First-principles data

Ge₅Si₈C (#160), -2% equibiaxial strain in (0001); GFN1-xTB (tight binding); volume per atom 20.6 Å^3/atom
K2CaPbBr6 (Fm-3m); HSE; volume per atom 39.5 Å^3/atom